Relaxed structures from a DFT study of Fe on Ga's site at the As core of the perfect 60° dislocation in GaAs (F-43m)

They can include metastable forms and reference structures, such as a clean host or a free molecule. Learned potentials proposed many of the starting structures, and made any amorphous part.

The defect in the dipole's cell (As288FeGa287, charge +1, net moment 4.3 μB), relaxed in r2SCAN:
576
Lattice="18.9511 -19.7375 -0.8986 22.6495 19.7375 0.508 0 0 16.0337" pbc="T T T"
As 24.826 -0.434 -0.228
As 23.017 -3.709 0.01
Ga 18.338 -2.878 -0.006
Ga 25.324 -2.872 0.014
Ga 23.184 -6.173 0.14
As 16.098 -3.75 0.084
As 20.64 -16.86 0.21
Ga 23.019 -16.025 0.205
As 23.19 -13.559 0.235
Ga 25.556 -12.768 0.25
As 25.608 -10.276 0.23
Ga 20.931 -9.453 0.221
As 20.876 -6.991 0.161
As 27.959 -6.922 0.206
Ga 16.27 -6.192 0.222
As 30.337 -3.437 0.189
Ga 16.121 -16.036 0.268
As 16.276 -13.581 0.328
Ga 18.581 -12.741 0.266
As 18.625 -10.284 0.267
Ga 27.955 -9.442 0.27
Ga 30.301 -5.995 0.272
Ga 14.071 -9.478 0.387
As 14.012 -7.055 0.39
Ga 11.642 -3.004 0.415
As 11.136 -0.628 0.376
As 11.786 -10.287 0.514
Ga 32.876 -2.741 0.495
Ga 9.476 -6.364 0.621
As 7.163 -7.046 0.726
As 9.471 -3.981 0.748
As 40.423 -0.436 0.665
As 33.502 -0.32 0.742
Ga 35.911 0.443 0.695
As 36.459 2.867 0.84
Ga 5.166 -2.858 0.877
Ga 1.193 0.441 1.047
Ga 32.139 3.97 1.01
Ga 34.445 7.045 0.962
As 5.695 -0.443 1.071
Ga 8.106 0.345 1.063
As 8.824 2.739 1.127
As 29.903 3.112 1.149
As 32.132 6.358 1.064
As 11.322 5.96 1.246
Ga 27.563 7.078 1.243
Ga 29.816 10.283 1.165
Fe 11.305 3.432 1.288
Ga 13.642 6.917 1.327
As 13.658 9.441 1.275
As 27.523 9.498 1.259
Ga 16.001 10.267 1.349
Ga 25.33 13.589 1.341
Ga 25.449 3.743 1.416
As 18.406 6.15 1.409
As 25.315 6.188 1.355
Ga 20.712 6.981 1.405
As 20.669 9.443 1.377
Ga 22.973 10.28 1.352
As 23.027 12.738 1.381
As 16.063 12.757 1.355
Ga 18.422 13.555 1.397
As 25.501 16.04 1.421
As 14.447 -0.537 1.545
As 16.257 2.834 1.465
As 23.213 2.859 1.508
Ga 18.559 3.685 1.495
As 18.62 16.02 1.459
Ga 20.993 16.863 1.466
Ga 16.68 0.387 1.667
Ga 23.624 0.42 1.733
As 21.366 -0.44 1.75
As 28.276 -0.359 1.774
As 19.52 -3.715 2.021
Ga 21.798 -2.882 1.984
As 26.606 -3.658 2.063
Ga 14.933 -2.923 2.071
Ga 28.951 -2.773 2.121
Ga 30.27 0.905 2.072
Ga 19.534 -16.022 2.222
Ga 22.041 -12.734 2.24
As 22.095 -10.268 2.228
Ga 24.426 -9.455 2.223
As 17.422 -7.012 2.227
As 24.391 -6.978 2.16
Ga 19.702 -6.171 2.157
Ga 26.718 -6.139 2.185
As 17.198 -16.883 2.26
As 19.71 -13.564 2.263
Ga 15.182 -12.728 2.346
As 29.119 -10.322 2.291
Ga 17.486 -9.459 2.276
As 31.476 -6.89 2.307
As 15.201 -10.293 2.376
Ga 12.871 -6.259 2.411
As 12.747 -3.846 2.397
Ga 10.641 -9.518 2.54
Ga 33.853 -6.125 2.454
As 34.014 -3.639 2.506
As 10.615 -7.12 2.599
Ga 36.449 -2.864 2.57
As 36.968 -0.432 2.688
Ga 39.349 0.42 2.678
Ga 6.075 -6.204 2.754
Ga 8.461 -3.083 2.791
Ga 32.572 0.728 2.79
As 6.16 -3.773 2.857
Ga 35.462 3.79 2.863
As 35.54 6.212 2.946
As 2.265 -0.415 3.047
As 33.172 3.085 2.984
As 9.047 -0.716 3.084
Ga 4.641 0.436 3.075
As 5.194 2.862 3.107
Ga 7.644 3.613 3.122
Ga 30.998 7.117 3.091
As 30.966 9.519 3.148
Ga 28.763 3.907 3.171
As 7.762 6.107 3.156
As 28.718 6.314 3.23
Ga 10.146 6.883 3.22
As 12.674 2.714 3.263
As 24.113 9.457 3.349
Ga 12.488 10.315 3.257
Ga 26.394 10.308 3.279
As 26.427 12.743 3.329
Ga 13.161 0.249 3.435
As 26.6 2.913 3.427
Ga 14.994 3.628 3.431
As 14.878 6.116 3.354
As 21.883 6.159 3.414
Ga 17.205 6.962 3.399
Ga 24.162 7.007 3.363
As 17.179 9.441 3.362
Ga 19.507 10.261 3.381
As 19.571 12.728 3.399
Ga 21.899 13.564 3.394
Ga 24.43 16.89 3.441
As 19.769 2.857 3.524
Ga 22.044 3.703 3.496
As 22.096 16.023 3.461
As 17.901 -0.445 3.72
Ga 20.163 0.41 3.714
Ga 27.047 0.497 3.726
As 24.826 -0.434 3.78
As 23.017 -3.709 4.019
Ga 18.338 -2.878 4.003
Ga 25.324 -2.871 4.022
Ga 23.184 -6.173 4.148
As 16.099 -3.752 4.093
As 20.641 -16.86 4.219
Ga 23.021 -16.025 4.216
As 23.191 -13.558 4.243
As 25.609 -10.277 4.237
Ga 20.93 -9.453 4.23
As 20.876 -6.991 4.17
As 27.96 -6.924 4.213
Ga 16.27 -6.193 4.23
As 30.337 -3.438 4.197
Ga 16.121 -16.035 4.277
As 16.276 -13.581 4.337
Ga 25.558 -12.769 4.255
Ga 18.581 -12.74 4.274
As 18.625 -10.284 4.276
Ga 27.955 -9.445 4.278
Ga 30.301 -5.995 4.28
Ga 14.071 -9.478 4.394
As 14.012 -7.055 4.398
Ga 11.647 -3.005 4.421
As 11.14 -0.63 4.385
As 11.786 -10.287 4.522
Ga 32.876 -2.742 4.504
Ga 9.477 -6.361 4.628
As 7.164 -7.046 4.735
As 40.424 -0.436 4.674
Ga 35.911 0.443 4.703
As 9.472 -3.978 4.754
As 33.502 -0.32 4.75
As 36.459 2.867 4.848
Ga 5.17 -2.854 4.885
Ga 32.139 3.97 5.018
Ga 34.445 7.045 4.971
As 5.708 -0.439 5.079
Ga 8.134 0.336 5.07
Ga 1.194 0.442 5.057
As 8.821 2.746 5.137
As 32.132 6.358 5.072
As 29.902 3.112 5.158
Ga 29.816 10.284 5.174
Ga 11.365 3.448 5.252
As 11.317 6 5.253
Ga 13.652 6.92 5.333
Ga 27.564 7.078 5.251
As 13.658 9.442 5.283
As 27.524 9.498 5.268
Ga 25.331 13.59 5.349
Ga 25.449 3.743 5.425
As 18.406 6.151 5.417
As 25.315 6.188 5.364
Ga 20.712 6.981 5.413
As 20.669 9.443 5.386
Ga 16.001 10.269 5.357
Ga 22.973 10.281 5.36
As 23.028 12.738 5.389
As 16.064 12.758 5.363
Ga 18.423 13.555 5.406
As 25.504 16.042 5.43
As 16.26 2.833 5.477
As 23.213 2.859 5.516
Ga 18.561 3.686 5.503
As 18.62 16.021 5.468
Ga 20.994 16.863 5.475
As 14.45 -0.543 5.556
Ga 16.68 0.386 5.678
Ga 23.624 0.42 5.742
As 21.366 -0.44 5.759
As 28.276 -0.359 5.782
As 19.519 -3.715 6.03
Ga 21.798 -2.882 5.993
As 26.606 -3.659 6.071
Ga 14.934 -2.927 6.079
Ga 28.951 -2.773 6.13
Ga 30.269 0.905 6.08
Ga 19.534 -16.022 6.231
Ga 22.042 -12.734 6.248
As 22.095 -10.268 6.237
Ga 24.426 -9.455 6.231
As 17.422 -7.012 6.236
As 24.391 -6.978 6.168
Ga 19.702 -6.171 6.165
Ga 26.719 -6.14 6.194
As 17.198 -16.883 6.269
As 19.711 -13.563 6.272
As 29.12 -10.322 6.301
Ga 17.486 -9.459 6.284
As 31.477 -6.89 6.316
Ga 15.182 -12.728 6.354
As 15.201 -10.293 6.384
Ga 12.872 -6.261 6.419
As 12.747 -3.848 6.406
Ga 10.64 -9.518 6.548
Ga 33.854 -6.125 6.462
As 34.014 -3.639 6.515
As 10.614 -7.119 6.606
Ga 36.449 -2.864 6.578
As 36.968 -0.432 6.697
Ga 39.349 0.42 6.686
Ga 6.075 -6.205 6.763
Ga 8.461 -3.089 6.801
Ga 32.571 0.728 6.798
As 6.16 -3.774 6.865
Ga 35.462 3.79 6.871
As 33.171 3.085 6.992
As 35.54 6.212 6.954
As 9.048 -0.723 7.099
As 2.27 -0.414 7.054
Ga 4.649 0.437 7.082
As 5.205 2.864 7.114
Ga 7.655 3.62 7.14
Ga 30.998 7.117 7.099
Ga 28.763 3.907 7.179
As 7.761 6.111 7.168
As 28.718 6.314 7.238
Ga 10.141 6.886 7.238
As 30.966 9.518 7.156
As 12.669 2.706 7.313
Ga 12.488 10.316 7.266
Ga 26.394 10.307 7.288
As 26.426 12.743 7.337
Ga 13.148 0.239 7.434
As 26.6 2.913 7.435
Ga 14.989 3.636 7.433
As 14.879 6.122 7.363
As 21.883 6.159 7.423
Ga 17.206 6.965 7.407
Ga 24.162 7.007 7.372
As 17.18 9.442 7.371
As 24.113 9.457 7.357
Ga 19.508 10.263 7.389
As 19.572 12.729 7.407
Ga 21.9 13.564 7.403
Ga 24.432 16.891 7.448
As 19.768 2.857 7.534
Ga 22.043 3.703 7.505
As 22.097 16.023 7.47
As 17.901 -0.445 7.729
Ga 20.163 0.41 7.723
Ga 27.047 0.496 7.734
As 24.826 -0.434 7.789
As 23.017 -3.709 8.027
Ga 18.338 -2.879 8.012
Ga 25.324 -2.872 8.031
As 16.099 -3.752 8.102
As 20.644 -16.86 8.227
Ga 23.025 -16.025 8.221
As 25.609 -10.276 8.246
Ga 20.93 -9.453 8.238
As 20.876 -6.991 8.178
As 27.96 -6.923 8.222
Ga 16.27 -6.193 8.239
Ga 23.184 -6.174 8.156
As 30.337 -3.437 8.206
Ga 16.12 -16.035 8.285
As 16.276 -13.58 8.345
As 23.191 -13.559 8.252
Ga 25.556 -12.767 8.267
Ga 18.581 -12.74 8.283
As 18.625 -10.284 8.284
Ga 27.956 -9.443 8.286
Ga 30.301 -5.995 8.289
Ga 14.07 -9.478 8.403
As 14.012 -7.056 8.406
Ga 11.644 -3.013 8.43
As 11.137 -0.639 8.398
As 11.786 -10.287 8.53
Ga 32.876 -2.741 8.512
Ga 9.475 -6.366 8.638
As 7.162 -7.048 8.743
As 40.425 -0.436 8.681
Ga 35.911 0.444 8.712
As 9.47 -3.984 8.764
As 33.502 -0.32 8.759
Ga 5.171 -2.854 8.894
As 36.459 2.868 8.856
Ga 32.139 3.97 9.027
Ga 34.445 7.045 8.979
As 5.709 -0.438 9.089
Ga 8.134 0.334 9.083
Ga 1.196 0.442 9.064
As 32.132 6.358 9.08
As 8.821 2.745 9.154
As 29.903 3.112 9.166
Ga 29.815 10.282 9.182
Ga 11.355 3.451 9.283
As 11.316 6.001 9.267
Ga 13.652 6.921 9.344
Ga 27.563 7.077 9.26
As 13.658 9.443 9.292
As 27.523 9.497 9.276
Ga 25.449 3.743 9.433
As 18.405 6.152 9.426
As 25.314 6.188 9.372
Ga 20.711 6.981 9.422
As 20.669 9.443 9.394
Ga 16.002 10.269 9.366
Ga 22.973 10.281 9.369
As 23.028 12.738 9.398
As 16.064 12.758 9.371
Ga 18.423 13.556 9.414
Ga 25.332 13.59 9.358
As 25.504 16.042 9.438
As 16.252 2.835 9.482
As 23.213 2.859 9.525
Ga 18.556 3.686 9.511
As 18.621 16.021 9.476
Ga 20.995 16.864 9.483
As 14.444 -0.539 9.563
Ga 16.676 0.388 9.685
As 21.366 -0.441 9.767
As 28.276 -0.359 9.79
Ga 23.624 0.419 9.75
As 19.519 -3.715 10.038
Ga 21.798 -2.882 10.001
As 26.606 -3.659 10.079
Ga 14.931 -2.923 10.086
Ga 28.951 -2.773 10.138
Ga 30.27 0.905 10.089
Ga 19.534 -16.022 10.237
As 22.095 -10.268 10.245
Ga 24.426 -9.455 10.241
As 17.422 -7.011 10.245
As 24.391 -6.978 10.177
Ga 19.702 -6.171 10.174
Ga 26.719 -6.14 10.202
As 17.198 -16.883 10.276
As 19.711 -13.563 10.28
Ga 22.042 -12.734 10.257
As 29.12 -10.321 10.31
Ga 17.486 -9.458 10.293
As 31.477 -6.889 10.324
Ga 15.182 -12.728 10.363
As 15.2 -10.293 10.393
Ga 12.872 -6.262 10.428
As 12.747 -3.85 10.415
Ga 33.854 -6.125 10.471
As 34.014 -3.639 10.523
Ga 10.64 -9.519 10.557
As 10.614 -7.121 10.616
Ga 36.449 -2.864 10.586
As 36.968 -0.432 10.704
Ga 39.349 0.42 10.693
Ga 6.074 -6.205 10.771
Ga 8.461 -3.09 10.81
Ga 32.571 0.728 10.807
As 6.159 -3.775 10.874
Ga 35.462 3.79 10.88
As 33.171 3.085 11.001
As 35.54 6.212 10.963
As 9.046 -0.723 11.112
As 2.269 -0.414 11.063
Ga 4.648 0.438 11.091
As 5.203 2.864 11.123
Ga 30.997 7.117 11.107
Ga 7.653 3.621 11.155
Ga 28.763 3.906 11.188
As 7.76 6.112 11.178
As 28.718 6.313 11.247
As 30.966 9.518 11.165
As 12.667 2.707 11.334
Ga 10.14 6.887 11.252
Ga 12.488 10.316 11.276
Ga 26.394 10.307 11.296
As 26.426 12.743 11.346
Ga 13.147 0.241 11.447
As 26.6 2.913 11.443
Ga 14.988 3.637 11.444
As 14.879 6.122 11.373
As 21.883 6.159 11.431
Ga 17.206 6.965 11.416
Ga 24.162 7.007 11.38
As 17.179 9.443 11.379
As 24.113 9.456 11.366
Ga 19.508 10.263 11.398
As 19.572 12.729 11.416
Ga 21.9 13.564 11.411
As 19.767 2.857 11.54
Ga 22.042 3.703 11.513
As 22.097 16.023 11.478
Ga 24.432 16.89 11.457
As 17.901 -0.444 11.735
Ga 20.162 0.41 11.73
Ga 27.047 0.496 11.743
As 24.826 -0.434 11.797
As 23.017 -3.709 12.036
Ga 18.337 -2.878 12.02
Ga 25.324 -2.872 12.039
As 16.097 -3.749 12.11
As 20.64 -16.86 12.234
Ga 23.018 -16.024 12.227
Ga 20.93 -9.453 12.247
As 20.876 -6.992 12.187
As 27.959 -6.923 12.231
Ga 16.269 -6.191 12.248
Ga 23.184 -6.173 12.165
As 30.337 -3.437 12.214
Ga 16.121 -16.035 12.293
As 23.19 -13.558 12.261
Ga 25.557 -12.768 12.278
Ga 18.581 -12.741 12.291
As 18.625 -10.284 12.293
As 25.608 -10.277 12.256
Ga 27.955 -9.444 12.296
Ga 30.301 -5.995 12.297
As 16.276 -13.581 12.354
Ga 14.07 -9.478 12.412
As 14.012 -7.055 12.416
Ga 11.644 -3.013 12.439
As 11.136 -0.64 12.409
As 11.786 -10.287 12.539
Ga 32.876 -2.742 12.52
Ga 9.475 -6.366 12.647
As 40.423 -0.436 12.689
Ga 35.911 0.443 12.72
As 7.162 -7.048 12.752
As 9.47 -3.983 12.773
As 33.502 -0.32 12.767
Ga 5.17 -2.854 12.903
As 36.459 2.867 12.865
Ga 32.139 3.97 13.035
Ga 34.445 7.045 12.988
As 5.707 -0.439 13.098
Ga 8.132 0.339 13.093
Ga 1.193 0.441 13.071
As 32.132 6.358 13.089
As 8.817 2.748 13.169
As 29.903 3.112 13.175
Ga 29.815 10.282 13.191
Ga 11.359 3.451 13.313
As 11.315 6.001 13.28
Ga 27.563 7.077 13.268
As 13.657 9.442 13.301
As 27.523 9.497 13.285
Ga 25.449 3.742 13.441
As 18.405 6.151 13.434
As 25.314 6.188 13.381
Ga 13.651 6.92 13.354
Ga 20.712 6.981 13.43
As 20.669 9.443 13.402
Ga 16.001 10.269 13.375
Ga 22.973 10.281 13.377
As 23.028 12.738 13.406
As 16.064 12.758 13.38
Ga 18.423 13.555 13.422
Ga 25.331 13.59 13.366
As 25.504 16.042 13.447
As 16.255 2.834 13.489
As 23.213 2.859 13.532
Ga 18.558 3.687 13.52
As 18.62 16.021 13.484
Ga 20.994 16.863 13.491
As 14.447 -0.536 13.572
Ga 16.68 0.388 13.692
As 21.366 -0.441 13.775
As 28.276 -0.359 13.799
Ga 23.624 0.419 13.758
As 19.52 -3.716 14.046
Ga 21.798 -2.882 14.009
As 26.606 -3.658 14.088
Ga 14.931 -2.922 14.097
Ga 28.951 -2.773 14.146
Ga 30.27 0.905 14.097
Ga 19.534 -16.022 14.246
Ga 24.426 -9.455 14.249
As 24.391 -6.978 14.185
Ga 19.702 -6.171 14.182
Ga 26.718 -6.139 14.211
As 17.198 -16.883 14.285
As 19.71 -13.564 14.288
Ga 22.041 -12.734 14.265
As 22.095 -10.268 14.254
As 29.119 -10.321 14.32
Ga 17.486 -9.458 14.301
As 17.422 -7.011 14.252
As 31.476 -6.89 14.333
Ga 15.182 -12.728 14.372
As 15.201 -10.293 14.402
Ga 12.871 -6.259 14.438
As 12.746 -3.846 14.425
Ga 33.853 -6.125 14.479
As 34.014 -3.639 14.532
Ga 10.641 -9.519 14.566
As 10.614 -7.12 14.624
Ga 36.449 -2.864 14.595
As 36.968 -0.432 14.713
Ga 39.349 0.42 14.702
Ga 6.075 -6.205 14.779
Ga 8.461 -3.088 14.819
Ga 32.571 0.728 14.815
As 6.159 -3.774 14.883
Ga 35.462 3.79 14.888
As 33.172 3.085 15.009
As 35.54 6.212 14.971
As 9.042 -0.718 15.123
As 2.264 -0.415 15.07
Ga 4.64 0.436 15.098
As 5.191 2.863 15.128
Ga 30.998 7.117 15.116
Ga 7.636 3.614 15.168
Ga 28.763 3.907 15.196
As 7.761 6.107 15.188
As 30.966 9.518 15.173
As 28.718 6.314 15.255
Ga 10.144 6.885 15.27
Ga 12.487 10.315 15.284
Ga 26.394 10.307 15.305
As 12.656 2.727 15.39
As 14.878 6.12 15.382
As 21.883 6.159 15.44
Ga 17.206 6.964 15.425
Ga 24.162 7.007 15.388
As 17.179 9.442 15.388
As 24.113 9.456 15.374
Ga 19.508 10.262 15.406
As 19.571 12.728 15.424
As 26.426 12.743 15.354
Ga 21.899 13.564 15.42
Ga 13.157 0.256 15.457
As 19.769 2.857 15.549
As 26.6 2.913 15.452
Ga 14.99 3.633 15.451
Ga 22.043 3.703 15.521
As 22.096 16.023 15.486
Ga 24.43 16.89 15.465
As 17.902 -0.445 15.744
Ga 20.163 0.41 15.739
Ga 27.047 0.496 15.751
